Task: estimate the r²SCAN molecular dynamics result for the recoil ejection of Ti from the surface of initially bare TiN(100), with N replaced by O at 2.8 per nm² (Ti given 8.224 eV along the outward surface normal, 3 Ti-N and 2 Ti-O bonds to the rest of the surface, Δz = 0.22 Å below the highest atom, 0.71 nm² cell, 0 K, single run).
Answer: gain in potential energy (at 108.16 fs) 6.85 eV, gain in potential energy (at 136.23 fs) 7.07 eV and gain in potential energy (at 167.1 fs) 7.10 eV

Task: estimate the r²SCAN molecular dynamics result for one impact of a neutral 50 eV Ar atom on fluorinated monoclinic HfO2(-111), with 18.3 F per nm², after adding 6.1 HF per nm² (incident at 90° to the surface plane, undeflected path 1.12 Å from H and 0.58 Å from O, respectively 2.2 and 2.9 Å beneath the highest host atom, depth positive below that atom, target temperature 0 K) (remark: the total energy wasn't well conserved; one trajectory, not a mean).
Answer: gain in potential energy (at 0.8 fs) -0.01 eV, gain in potential energy (at 5 fs) 0.01 eV, gain in potential energy (at 9.2 fs) 0.06 eV, gain in potential energy (at 13.4 fs) 0.08 eV, gain in potential energy (at 17.6 fs) 0.04 eV and gain in potential energy (at 21.8 fs) 0.14 eV

Q: What does r²SCAN molecular dynamics give for the recoil ejection of OSiF2(OH) from the surface of α-cristobalite SiO2(101), 4.9 nm⁻² F, + 3.7 nm⁻² HF (12.48 eV of recoil energy imparted along the outward normal to the entire OSiF2(OH) moiety, attached via 1 O–Si bond with its O lying 2.60 Å beneath the topmost atom, 1.63 nm² simulation cell, 0 K, single run)?
A: The gain in potential energy (at 152.47 fs) is 9.07 eV, the gain in potential energy (at 195.97 fs) is 9.09 eV and the gain in potential energy (at 248.18 fs) is 8.72 eV.

Task: estimate the r²SCAN molecular dynamics result for the recoil ejection of F from the surface of hydroxylated α-Al2O3(0001), with 15.3 bridging OH per nm², then modified (added HF: 0.7 per nm²) (single recoil event of 9.583 eV, F knocked outward at 0° to the surface normal, starting 3.22 Å below the highest atom, 2 F-Al bonds to the substrate, 1.37 nm² supercell at 0 K).
Answer: gain in potential energy (at 46.32 fs) 5.16 eV and gain in potential energy (at 53.54 fs) 5.39 eV

Task: estimate the r²SCAN molecular dynamics result for the recoil ejection of GeH2SiF3 from the surface of dimerized Si0.5Ge0.5(100) (2×1) precovered with one H per dimer atom and loaded with an additional 4.9 HF per nm² (4.507 eV of recoil energy imparted along the outward normal to the entire GeH2SiF3 moiety, attached via 1 Ge–Si bond with its Ge lying 1.66 Å beneath the topmost atom, 1.22 nm² simulation cell, 0 K, single run) (remark: may be off, as the trajectory didn't conserve energy well).
Answer: gain in potential energy (at 22.3 fs) 0.49 eV, gain in potential energy (at 47.8 fs) 1.17 eV, gain in potential energy (at 76.3 fs) 1.89 eV, gain in potential energy (at 110.8 fs) 2.44 eV, gain in potential energy (at 161.8 fs) 2.78 eV and gain in potential energy (at 404.8 fs) 3.06 eV

Q: What does r²SCAN molecular dynamics give for one impact of a neutral 50 eV Ar atom on NH2- and NH-terminated a-Si3N4 (rearranged structure) (polar angle 55° from the surface normal, flight line 1.34 Å from H 2.4 Å down from the top and 1.36 Å from N 3.0 Å down from the top, slab temperature 0 K, depth = distance below the highest host atom, negative if above) (remark: one trajectory, not a mean; a learned potential made the glass)?
A: The gain in potential energy (at 151 fs) is 18.14 eV, the gain in potential energy (at 191.5 fs) is 16.12 eV and the gain in potential energy (at 273.4 fs) is 13.10 eV.

Q: What does r²SCAN molecular dynamics give for one impact of a neutral 75 eV Ar atom on W(110) without adsorbates (incidence along the surface normal, impact parameter 0.87 Å with respect to first-layer W and 0.84 Å with respect to W at 2.1 Å depth, surface temperature 0 K, depth counted downward from the top host atom) (remark: one trajectory, not a mean)?
A: The gain in potential energy (at 0.7 fs) is -0.03 eV, the gain in potential energy (at 4.1 fs) is 0.00 eV, the gain in potential energy (at 7.5 fs) is 0.21 eV, the gain in potential energy (at 10.9 fs) is 1.29 eV, the gain in potential energy (at 14.4 fs) is 8.20 eV and the gain in potential energy (at 18.4 fs) is 37.85 eV.

Task: estimate the r²SCAN molecular dynamics result for the recoil ejection of GaCl from the surface of initially adsorbate-free GaAs(110) slab with Cl added at an areal density of 1.5 nm⁻² (COM kick to GaCl along the outward normal, E_recoil = 5.022 eV, 3 Ga-As bonds to slab, group's Ga at depth 1.79 Å from topmost atom, A_cell = 1.35 nm², T = 0 K, one run).
Answer: gain in potential energy (at 292.51 fs) 3.92 eV

Q: What does r²SCAN molecular dynamics give for one impact of a neutral 25 eV H atom on ML WSe2 (incidence angle 0°, b = 0.51 Å from the topmost Se and b = 1.48 Å from W 1.7 Å below the top, T_slab = 0 K, depth below the uppermost host atom, negative above) (remark: the pseudopotentials make the closest collision's repulsion too low; one trajectory, not a mean)?
A: The gain in potential energy (at 15.5 fs) is 0.16 eV and the gain in potential energy (at 56 fs) is 0.96 eV.

Q: What does r²SCAN molecular dynamics give for one impact of a neutral 50 eV Ar atom on adsorbate-free buckled-dimer Si(100)-p(2×2) surface (incident 30° off normal, on a line 0.69 Å from Si at the top and 1.27 Å from Si 1.4 Å below the top, slab at 0 K, depth measured down from the highest host atom, negative above it) (remark: one trajectory, not a mean)?
A: The gain in potential energy (at 0.8 fs) is 0.00 eV, the gain in potential energy (at 5 fs) is 0.16 eV, the gain in potential energy (at 9.2 fs) is 1.08 eV, the gain in potential energy (at 13.5 fs) is 4.03 eV, the gain in potential energy (at 18.1 fs) is 15.09 eV and the gain in potential energy (at 19.1 fs) is 17.09 eV.

Q: What does r²SCAN molecular dynamics give for the recoil ejection of MoCl2 from the surface of initially bare Mo(110), then modified (added Cl: 7.2 per nm²) (kick along the outward normal to the group MoCl2 as a whole with ligands that it shared with its neighbours, which has 10 Mo-Mo and 4 Cl-Mo bonds to the surface and whose Mo lies 1.90 Å below the highest atom, 0.84 nm² cell at 0 K, one trajectory after a recoil of 9.827 eV)?
A: The gain in potential energy (at 16.03 fs) is 1.47 eV, the gain in potential energy (at 32.97 fs) is 3.30 eV, the gain in potential energy (at 54.46 fs) is 4.64 eV, the gain in potential energy (at 79.67 fs) is 6.04 eV, the gain in potential energy (at 105.93 fs) is 6.95 eV and the gain in potential energy (at 146.12 fs) is 7.81 eV.

Task: estimate the r²SCAN molecular dynamics result for the recoil ejection of AlF from the surface of AlN(0001) partially F-terminated, 3 F to every 4 top-layer Al (single trajectory, E_recoil = 13.12 eV, AlF with its bridging ligands kicked collectively along the outward normal, 3 Al–N + 1 Al–F + 1 F–Al bonds to the surface, Al depth 1.69 Å below the top atom, cell area 1.00 nm², 0 K).
Answer: gain in potential energy (at 7.43 fs) 1.95 eV, gain in potential energy (at 15.93 fs) 5.02 eV, gain in potential energy (at 26.05 fs) 6.89 eV, gain in potential energy (at 38.9 fs) 8.15 eV, gain in potential energy (at 60.97 fs) 9.85 eV and gain in potential energy (at 90.71 fs) 10.06 eV

Task: estimate the r²SCAN molecular dynamics result for one impact of a neutral 25 eV Cl atom on Ru(0001) without adsorbates (normal impact on a slab at 0 K, aimed 0.1 Å away from the topmost Ru, with a top Ru atom 0.10 Å off the incident axis and another Ru, 2.0 Å deep, 1.48 Å off it, signed depth from the topmost host atom, negative outward) (remark: one trajectory, not a mean).
Answer: gain in potential energy (at 704 fs) 4.06 eV